With r2SCAN+rVV10, we obtain for amorphous ZnO-GeO2-Ga2O3 (33.7 mol% GeO2 and 12.4 mol% Ga2O3, balance ZnO) (remark: a learned potential made the glass; this method failed its lab check; its conductivities tend to be low) a Allen-Feldman thermal conductivity (600 K) of 0.808 W/(m K).
With r2SCAN+rVV10, we obtain for amorphous Al0.79Hf0.21O0.7N0.6 (remark: a learned potential made the glass; this method failed its lab check; its conductivities tend to be low) a Allen-Feldman thermal conductivity (100 K) of 0.385 W/(m K), a Allen-Feldman thermal conductivity (150 K) of 0.617 W/(m K), a Allen-Feldman thermal conductivity (200 K) of 0.803 W/(m K), a Allen-Feldman thermal conductivity (250 K) of 0.943 W/(m K), a Allen-Feldman thermal conductivity (400 K) of 1.18 W/(m K) and a Allen-Feldman thermal conductivity (500 K) of 1.26 W/(m K).
With r2SCAN+rVV10, we obtain for amorphous Hf48Y20Al17La15 oxynitride with 50% N (remark: a learned potential made the glass; this method failed its lab check; its conductivities tend to be low) a Allen-Feldman thermal conductivity (600 K) of 0.846 W/(m K).
With r2SCAN+rVV10, we obtain for amorphous Se37Ge34As29 (remark: a learned potential made the glass; this method failed its lab check; its conductivities tend to be low) a Allen-Feldman thermal conductivity (100 K) of 0.165 W/(m K), a Allen-Feldman thermal conductivity (150 K) of 0.177 W/(m K), a Allen-Feldman thermal conductivity (200 K) of 0.182 W/(m K), a Allen-Feldman thermal conductivity (250 K) of 0.185 W/(m K), a Allen-Feldman thermal conductivity (400 K) of 0.188 W/(m K) and a Allen-Feldman thermal conductivity (500 K) of 0.189 W/(m K).
Calculations on amorphous Te63Sb19Ge18 with r2SCAN+rVV10 (remark: a learned potential made the glass; this method failed its lab check; its conductivities tend to be low) yield a Allen-Feldman thermal conductivity (100 K) of 0.143 W/(m K), a Allen-Feldman thermal conductivity (150 K) of 0.148 W/(m K), a Allen-Feldman thermal conductivity (200 K) of 0.151 W/(m K), a Allen-Feldman thermal conductivity (250 K) of 0.152 W/(m K), a Allen-Feldman thermal conductivity (400 K) of 0.153 W/(m K) and a Allen-Feldman thermal conductivity (500 K) of 0.153 W/(m K).
Calculations on amorphous ZnO-HfO2-MgO (25 mol% HfO2 and 25 mol% MgO, balance ZnO) with r2SCAN+rVV10 (remark: a learned potential made the glass; this method failed its lab check; its conductivities tend to be low) yield a Allen-Feldman thermal conductivity (600 K) of 0.913 W/(m K).
Calculations on amorphous La2O3-Nb2O5-SiO2-Bi2O3 (29.1 mol% SiO2, 16.2 mol% Nb2O5 and 12 mol% Bi2O3, balance La2O3) with r2SCAN+rVV10 (remark: a learned potential made the glass; this method failed its lab check; its conductivities tend to be low) yield a Allen-Feldman thermal conductivity (100 K) of 0.358 W/(m K), a Allen-Feldman thermal conductivity (150 K) of 0.465 W/(m K), a Allen-Feldman thermal conductivity (200 K) of 0.538 W/(m K), a Allen-Feldman thermal conductivity (250 K) of 0.588 W/(m K), a Allen-Feldman thermal conductivity (400 K) of 0.665 W/(m K) and a Allen-Feldman thermal conductivity (500 K) of 0.689 W/(m K).
Calculations on amorphous SiO2-Al2O3-B2O3 (19.2 mol% Al2O3 and 9 mol% B2O3, balance SiO2) with r2SCAN+rVV10 (remark: a learned potential made the glass; this method failed its lab check; its conductivities tend to be low) yield a Allen-Feldman thermal conductivity (100 K) of 0.447 W/(m K), a Allen-Feldman thermal conductivity (150 K) of 0.627 W/(m K), a Allen-Feldman thermal conductivity (200 K) of 0.754 W/(m K), a Allen-Feldman thermal conductivity (250 K) of 0.847 W/(m K), a Allen-Feldman thermal conductivity (400 K) of 1.01 W/(m K) and a Allen-Feldman thermal conductivity (500 K) of 1.07 W/(m K).
Calculations on amorphous Hf92Al8 oxide with r2SCAN+rVV10 (remark: a learned potential made the glass; this method failed its lab check; its conductivities tend to be low) yield a Allen-Feldman thermal conductivity (600 K) of 0.995 W/(m K).
Calculations on amorphous SnO2-SiO2-In2O3 (25.7 mol% SiO2 and 11.7 mol% In2O3, balance SnO2) with r2SCAN+rVV10 (remark: a learned potential made the glass; this method failed its lab check; its conductivities tend to be low) yield a Allen-Feldman thermal conductivity (100 K) of 0.388 W/(m K), a Allen-Feldman thermal conductivity (150 K) of 0.510 W/(m K), a Allen-Feldman thermal conductivity (200 K) of 0.592 W/(m K), a Allen-Feldman thermal conductivity (250 K) of 0.648 W/(m K), a Allen-Feldman thermal conductivity (400 K) of 0.737 W/(m K) and a Allen-Feldman thermal conductivity (500 K) of 0.764 W/(m K).
With r2SCAN+rVV10, we obtain for amorphous In48Sn25Ga18Al9 oxide (remark: a learned potential made the glass; this method failed its lab check; its conductivities tend to be low) a Allen-Feldman thermal conductivity (600 K) of 0.893 W/(m K).
Calculations on amorphous Hf0.68Al0.2Zr0.12O1.2N0.47 with r2SCAN+rVV10 (remark: a learned potential made the glass; this method failed its lab check; its conductivities tend to be low) yield a Allen-Feldman thermal conductivity (100 K) of 0.392 W/(m K), a Allen-Feldman thermal conductivity (150 K) of 0.546 W/(m K), a Allen-Feldman thermal conductivity (200 K) of 0.668 W/(m K), a Allen-Feldman thermal conductivity (250 K) of 0.760 W/(m K), a Allen-Feldman thermal conductivity (400 K) of 0.915 W/(m K) and a Allen-Feldman thermal conductivity (500 K) of 0.964 W/(m K).
With r2SCAN+rVV10, we obtain for amorphous TiO2-Al2O3-HfO2 (23.5 mol% HfO2 and 17.6 mol% Al2O3, balance TiO2) (remark: a learned potential made the glass; this method failed its lab check; its conductivities tend to be low) a Allen-Feldman thermal conductivity (100 K) of 0.450 W/(m K), a Allen-Feldman thermal conductivity (150 K) of 0.686 W/(m K), a Allen-Feldman thermal conductivity (200 K) of 0.868 W/(m K), a Allen-Feldman thermal conductivity (250 K) of 1.00 W/(m K), a Allen-Feldman thermal conductivity (400 K) of 1.23 W/(m K) and a Allen-Feldman thermal conductivity (500 K) of 1.30 W/(m K).
Calculations on amorphous Se51Ge36P7S6 with r2SCAN+rVV10 (remark: a learned potential made the glass; this method failed its lab check; its conductivities tend to be low) yield a Allen-Feldman thermal conductivity (100 K) of 0.151 W/(m K), a Allen-Feldman thermal conductivity (150 K) of 0.163 W/(m K), a Allen-Feldman thermal conductivity (200 K) of 0.168 W/(m K), a Allen-Feldman thermal conductivity (250 K) of 0.170 W/(m K), a Allen-Feldman thermal conductivity (400 K) of 0.173 W/(m K) and a Allen-Feldman thermal conductivity (500 K) of 0.174 W/(m K).
Calculations on amorphous In0.46Ga0.37Sn0.17O1.585 with r2SCAN+rVV10 (remark: a learned potential made the glass; this method failed its lab check; its conductivities tend to be low) yield a Allen-Feldman thermal conductivity (100 K) of 0.438 W/(m K), a Allen-Feldman thermal conductivity (150 K) of 0.576 W/(m K), a Allen-Feldman thermal conductivity (200 K) of 0.669 W/(m K), a Allen-Feldman thermal conductivity (250 K) of 0.734 W/(m K), a Allen-Feldman thermal conductivity (400 K) of 0.835 W/(m K) and a Allen-Feldman thermal conductivity (500 K) of 0.865 W/(m K).
Calculations on amorphous La2O3-BaO (40.8 mol% La2O3, balance BaO) with r2SCAN+rVV10 (remark: a learned potential made the glass; this method failed its lab check; its conductivities tend to be low) yield a Allen-Feldman thermal conductivity (600 K) of 0.649 W/(m K).